Computed values

According to r2SCAN with HSE06's shift, Zr-Bi-Ti-O glass (cation ratio Zr:Bi:Ti = 50:40:10) (remark: a learned potential made the glass) has a computed Tauc gap of 3.66 eV and a real part of the refractive index at 633 nm of 2.313.
According to a learned potential, amorphous As27Ge7Te66 has a specific mass of 5.411 g/cc, a number density n of 29.75 atoms/nm³ and an average number of nearest neighbors per atom of 2.589.
At the r2SCAN with HSE06's shift level, La-Ti-Zr-Hf-O glass (cation ratio La:Ti:Zr:Hf = 27:25:25:23) (remark: a learned potential made the glass) shows a computed Tauc gap of 4.45 eV and a real part of the refractive index at 633 nm of 2.148.
At the a learned potential level, Mg-Al-Sc-O glass (cation ratio Mg:Al:Sc = 59:35:6) shows a specific mass of 2.987 g/cc, a number density n of 86.69 atoms/nm³ and a mean cationic coordination number of 4.685.
According to r2SCAN with HSE06's shift, SiN₀.₃₈₉ glass (density 2.273 g/cm³) (remark: a learned potential made the glass; this method failed a lab check: refractive index) has a real part of the refractive index at 633 nm of 3.485.
At the r2SCAN+rVV10 level, amorphous C87H8Si5 at 2.998 g/cm³ (remark: a learned potential made the glass) shows a modulus of elasticity of 541 GPa, an average number of nearest neighbors per atom of 3.75, an average bond length d_avg of 1.568 Å, a ΔE_form of 0.550 eV atom⁻¹ and a p of 13 GPa.
At the r²SCAN level, Zn-W-Si-O glass (cation ratio Zn:W:Si = 65:20:15) (remark: a learned potential made the glass) shows a static dielectric constant of 11.9.
According to r2SCAN with HSE06's shift, Hf-Ta-Lu-O glass (cation ratio Hf:Ta:Lu = 46:38:16) (remark: a learned potential made the glass) has a computed Tauc gap of 4.93 eV and a real part of the refractive index at 633 nm of 2.086.
According to r2SCAN with HSE06's shift, IGZO glass (Ga:Zn:In = 69:19:12) (remark: a learned potential made the glass) has a real part of the refractive index at 633 nm of 1.948.
According to r2SCAN with HSE06's shift, Li-Si-B-Al-O glass (cation ratio Li:Si:B:Al = 35:30:27:8) (remark: a learned potential made the glass) has a computed Tauc gap of 6.88 eV and a real part of the refractive index at 633 nm of 1.535.
According to r2SCAN with HSE06's shift, Ta-Ti-Bi-O glass (cation ratio Ta:Ti:Bi = 50:30:20) (remark: a learned potential made the glass) has a computed Tauc gap of 4.05 eV and a real part of the refractive index at 633 nm of 2.290.
At the r²SCAN level, Si-B-Mg-O glass (cation ratio Si:B:Mg = 72:22:6) (remark: a learned potential made the glass) shows a static dielectric constant of 3.96.
According to r2SCAN+rVV10, amorphous Sb35Ge7S50Se8 (remark: a learned potential made the glass) has a gravimetric density of 4.060 g/cc, a modulus of elasticity of 18.6 GPa, an average number of nearest neighbors per atom of 2.55, an average bond length d_avg of 2.482 Å and a ΔE_form of -0.203 eV atom⁻¹.
At the r2SCAN+rVV10 level, Si-Al-O glass (cation ratio Si:Al = 95:5) (remark: a learned potential made the glass) shows a gravimetric density of 2.244 g/cc, a modulus of elasticity of 71.7 GPa, a mean cationic coordination number ⟨CN⟩ of 4.01, an average bond length d_avg of 1.626 Å and a ΔE_form of -2.97 eV atom⁻¹.
At the r2SCAN with HSE06's shift level, S-Te-Ge glass (39 at.% Te and 11 at.% Ge, balance S) (remark: a learned potential made the glass) shows a real part of the refractive index at 1550 nm of 3.553.
At the r2SCAN with HSE06's shift level, Ta-Si-O glass (cation ratio Ta:Si = 86:14) (remark: a learned potential made the glass) shows a computed Tauc gap of 4.67 eV and a real part of the refractive index at 633 nm of 2.015.
According to r2SCAN with HSE06's shift, SiTe glass (remark: a learned potential made the glass) has a real part of the refractive index at 1550 nm of 3.179.
At the r2SCAN with HSE06's shift level, Al₁₈.₉Si₁₈.₉O₅₄.₈N₇.₅ glass (remark: a learned potential made the glass) shows a computed Tauc gap of 5.82 eV and a real part of the refractive index at 633 nm of 1.649.
According to r2SCAN with HSE06's shift, amorphous Sb50As11Se39 (remark: a learned potential made the glass) has a real part of the refractive index at 1550 nm of 4.504.
According to r2SCAN with HSE06's shift, Si₂₉.₆Ca₁₂.₇O₂₉.₄N₂₈.₃ glass (remark: a learned potential made the glass) has a computed Tauc gap of 5.04 eV and a real part of the refractive index at 633 nm of 1.815.
According to r2SCAN with HSE06's shift, Te-Ag-Sn glass (15 at.% Ag and 10 at.% Sn, balance Te) (remark: a learned potential made the glass) has a real part of the refractive index at 1550 nm of 5.268.
According to HSE06, S-Ge-Si-Ga glass (20 at.% Ge, 20 at.% Si and 15 at.% Ga, balance S) (remark: a learned potential made the glass) has a computed band gap (tail states excluded) of 2.17 eV.
At the r2SCAN with HSE06's shift level, (Ti₀.₈₅Te₀.₁₅)O₂ glass (remark: a learned potential made the glass) shows a computed Tauc gap of 3.79 eV and a real part of the refractive index at 633 nm of 2.388.
According to r2SCAN with HSE06's shift, Zn-Si-O glass (cation ratio Zn:Si = 79:21) (remark: a learned potential made the glass) has a real part of the refractive index at 633 nm of 1.854.